Simulation summary

Calculations on CaBiMgO4 (calcium bismuth magnesium oxide) [No. 74] with r2SCAN yield an imaginary part of the interband dielectric function at 0.5 eV of 10, an imaginary part of the interband dielectric function at 0.75 eV of 4.4, an imaginary part of the interband dielectric function at 1 eV of 0.76, an imaginary part of the interband dielectric function at 1.25 eV of 0.00, an imaginary part of the interband dielectric function at 1.5 eV of 0.00 and an imaginary part of the interband dielectric function at 2 eV of 0.00.
Calculations on Mo6AlGe [Pm-3] with r2SCAN yield an imaginary part of the interband dielectric function at 0.5 eV of 63, an imaginary part of the interband dielectric function at 0.75 eV of 53, an imaginary part of the interband dielectric function at 1 eV of 42, an imaginary part of the interband dielectric function at 1.25 eV of 34, an imaginary part of the interband dielectric function at 1.5 eV of 36 and an imaginary part of the interband dielectric function at 2 eV of 32.
Calculations on Sc3Zr2N4 (scandium zirconium nitride) [No. 12] with r2SCAN yield an imaginary part of the interband dielectric function at 3 eV of 4.7 and an imaginary part of the interband dielectric function at 5 eV of 5.5.
Calculations on La2B3Br [No. 187] with r2SCAN yield an imaginary part of the interband dielectric function at 3 eV of 8.1 and an imaginary part of the interband dielectric function at 5 eV of 5.2.
With r2SCAN, we obtain for the Ca-In compound Ca6In5 [No. 71] an imaginary part of the interband dielectric function at 3 eV of 8.2 and an imaginary part of the interband dielectric function at 5 eV of 3.8.
With r2SCAN, we obtain for the Ca-Zn-Al compound Ca2ZnAl2 [No. 12] an imaginary part of the interband dielectric function at 0.5 eV of 53, an imaginary part of the interband dielectric function at 0.75 eV of 34, an imaginary part of the interband dielectric function at 1 eV of 27, an imaginary part of the interband dielectric function at 1.25 eV of 28, an imaginary part of the interband dielectric function at 1.5 eV of 26 and an imaginary part of the interband dielectric function at 2 eV of 17.
With r2SCAN, we obtain for PtSi [Cmcm] an imaginary part of the interband dielectric function at 0.5 eV of 17, an imaginary part of the interband dielectric function at 0.75 eV of 16, an imaginary part of the interband dielectric function at 1 eV of 17, an imaginary part of the interband dielectric function at 1.25 eV of 27, an imaginary part of the interband dielectric function at 1.5 eV of 25 and an imaginary part of the interband dielectric function at 2 eV of 16.
Calculations on Sc5Mg2 [I4/mmm] with r2SCAN yield an imaginary part of the interband dielectric function at 3 eV of 12 and an imaginary part of the interband dielectric function at 5 eV of 3.3.
Calculations on TiTa2Pd [P4mm] with r2SCAN yield an imaginary part of the interband dielectric function at 0.5 eV of 66, an imaginary part of the interband dielectric function at 0.75 eV of 61, an imaginary part of the interband dielectric function at 1 eV of 51, an imaginary part of the interband dielectric function at 1.25 eV of 36, an imaginary part of the interband dielectric function at 1.5 eV of 30 and an imaginary part of the interband dielectric function at 2 eV of 24.
Calculations on the Mg-Ni-Pd-In compound MgNiPdIn [No. 216] with r2SCAN yield an imaginary part of the interband dielectric function at 0.5 eV of 11, an imaginary part of the interband dielectric function at 0.75 eV of 4.1, an imaginary part of the interband dielectric function at 1 eV of 5.2, an imaginary part of the interband dielectric function at 1.25 eV of 7.7, an imaginary part of the interband dielectric function at 1.5 eV of 8.9 and an imaginary part of the interband dielectric function at 2 eV of 12.
With r2SCAN, we obtain for the Au-In-Bi compound Au2InBi [No. 166] an imaginary part of the interband dielectric function at 3 eV of 7.2 and an imaginary part of the interband dielectric function at 5 eV of 3.6.
Calculations on Sr2CaCu4O8 (strontium calcium copper oxide) [No. 65] with r2SCAN yield an imaginary part of the interband dielectric function at 3 eV of 2.9 and an imaginary part of the interband dielectric function at 5 eV of 1.5.
With r2SCAN, we obtain for the Mg-Pd-Zn compound Mg6Pd2Zn [No. 164] an imaginary part of the interband dielectric function at 3 eV of 6.3 and an imaginary part of the interband dielectric function at 5 eV of 2.9.
With r2SCAN, we obtain for the Ca-Y-Pt compound CaY2Pt9 [No. 166] an imaginary part of the interband dielectric function at 0.5 eV of 85, an imaginary part of the interband dielectric function at 0.75 eV of 53, an imaginary part of the interband dielectric function at 1 eV of 36, an imaginary part of the interband dielectric function at 1.25 eV of 43, an imaginary part of the interband dielectric function at 1.5 eV of 32 and an imaginary part of the interband dielectric function at 2 eV of 23.
With r2SCAN, we obtain for ZrTaCo2Ir2Zn2 [No. 115] an imaginary part of the interband dielectric function at 3 eV of 16 and an imaginary part of the interband dielectric function at 5 eV of 11.
Calculations on SrPt4Zn8 [I4/mmm] with r2SCAN yield an imaginary part of the interband dielectric function at 0.5 eV of 109, an imaginary part of the interband dielectric function at 0.75 eV of 50, an imaginary part of the interband dielectric function at 1 eV of 30, an imaginary part of the interband dielectric function at 1.25 eV of 18, an imaginary part of the interband dielectric function at 1.5 eV of 16 and an imaginary part of the interband dielectric function at 2 eV of 7.9.
Calculations on the Ca-Mg-Au compound CaMg3Au2 [No. 26] with r2SCAN yield an imaginary part of the interband dielectric function at 3 eV of 6.0 and an imaginary part of the interband dielectric function at 5 eV of 3.2.
With r2SCAN, we obtain for CeTiGe (cerium titanium germanide) [No. 129] an imaginary part of the interband dielectric function at 3 eV of 12 and an imaginary part of the interband dielectric function at 5 eV of 8.9.
With r2SCAN, we obtain for Dy4Ir7Ge6 (dysprosium iridium germanide) [No. 229] an imaginary part of the interband dielectric function at 0.5 eV of 31, an imaginary part of the interband dielectric function at 0.75 eV of 19, an imaginary part of the interband dielectric function at 1 eV of 5.0, an imaginary part of the interband dielectric function at 1.25 eV of 8.5, an imaginary part of the interband dielectric function at 1.5 eV of 11 and an imaginary part of the interband dielectric function at 2 eV of 17.
Calculations on ZrNiB4 (zirconium nickel boride) [No. 55] with r2SCAN yield an imaginary part of the interband dielectric function at 0.5 eV of 67, an imaginary part of the interband dielectric function at 0.75 eV of 42, an imaginary part of the interband dielectric function at 1 eV of 29, an imaginary part of the interband dielectric function at 1.25 eV of 25, an imaginary part of the interband dielectric function at 1.5 eV of 20 and an imaginary part of the interband dielectric function at 2 eV of 15.
With r2SCAN, we obtain for ordered Cu3Ge0.5Si0.5 [No. 123] an imaginary part of the interband dielectric function at 3 eV of 7.7 and an imaginary part of the interband dielectric function at 5 eV of 7.7.
With r2SCAN, we obtain for LaIrC2 (lanthanum iridium carbide) [No. 38] an imaginary part of the interband dielectric function at 3 eV of 11 and an imaginary part of the interband dielectric function at 5 eV of 7.0.
Calculations on ZnGa2AlAs4 (zinc gallium aluminum arsenide) [No. 121] with r2SCAN yield an imaginary part of the interband dielectric function at 0.5 eV of 4.4, an imaginary part of the interband dielectric function at 0.75 eV of 8.1, an imaginary part of the interband dielectric function at 1 eV of 8.2, an imaginary part of the interband dielectric function at 1.25 eV of 4.3, an imaginary part of the interband dielectric function at 1.5 eV of 2.4 and an imaginary part of the interband dielectric function at 2 eV of 0.97.
Calculations on the La-Zn-Sn compound La2ZnSn2 [No. 12] with r2SCAN yield an imaginary part of the interband dielectric function at 3 eV of 15 and an imaginary part of the interband dielectric function at 5 eV of 9.6.
Calculations on ScCuB (scandium copper boride) [No. 63] with r2SCAN yield an imaginary part of the interband dielectric function at 3 eV of 16 and an imaginary part of the interband dielectric function at 5 eV of 8.3.
Calculations on AgAu2Cd4 [R-3m] with r2SCAN yield an imaginary part of the interband dielectric function at 0.5 eV of 113, an imaginary part of the interband dielectric function at 0.75 eV of 67, an imaginary part of the interband dielectric function at 1 eV of 31, an imaginary part of the interband dielectric function at 1.25 eV of 22, an imaginary part of the interband dielectric function at 1.5 eV of 13 and an imaginary part of the interband dielectric function at 2 eV of 4.8.
With r2SCAN, we obtain for the Y-Ni-Zn-Al compound YNi3ZnAl [No. 10] an imaginary part of the interband dielectric function at 0.5 eV of 80, an imaginary part of the interband dielectric function at 0.75 eV of 38, an imaginary part of the interband dielectric function at 1 eV of 28, an imaginary part of the interband dielectric function at 1.25 eV of 25, an imaginary part of the interband dielectric function at 1.5 eV of 20 and an imaginary part of the interband dielectric function at 2 eV of 15.
With r2SCAN, we obtain for HgPd2PtO6 [Cmmm] an imaginary part of the interband dielectric function at 0.5 eV of 9.7, an imaginary part of the interband dielectric function at 0.75 eV of 11, an imaginary part of the interband dielectric function at 1 eV of 6.0, an imaginary part of the interband dielectric function at 1.25 eV of 18, an imaginary part of the interband dielectric function at 1.5 eV of 15 and an imaginary part of the interband dielectric function at 2 eV of 16.
With r2SCAN, we obtain for Mg3Co3Si8 (magnesium cobalt silicide) [No. 216] an imaginary part of the interband dielectric function at 0.5 eV of 41, an imaginary part of the interband dielectric function at 0.75 eV of 10, an imaginary part of the interband dielectric function at 1 eV of 18, an imaginary part of the interband dielectric function at 1.25 eV of 27, an imaginary part of the interband dielectric function at 1.5 eV of 28 and an imaginary part of the interband dielectric function at 2 eV of 20.
Calculations on Hf4CuP [P4/mcc] with r2SCAN yield an imaginary part of the interband dielectric function at 3 eV of 12 and an imaginary part of the interband dielectric function at 5 eV of 9.1.
Calculations on the Ni-Pt-Al compound Ni2PtAl [No. 119] with r2SCAN yield an imaginary part of the interband dielectric function at 3 eV of 11 and an imaginary part of the interband dielectric function at 5 eV of 6.0.
With r2SCAN, we obtain for the Co-Rh-Pd compound Co4RhPd [No. 216] an imaginary part of the interband dielectric function at 0.5 eV of 74, an imaginary part of the interband dielectric function at 0.75 eV of 32, an imaginary part of the interband dielectric function at 1 eV of 29, an imaginary part of the interband dielectric function at 1.25 eV of 25, an imaginary part of the interband dielectric function at 1.5 eV of 24 and an imaginary part of the interband dielectric function at 2 eV of 24.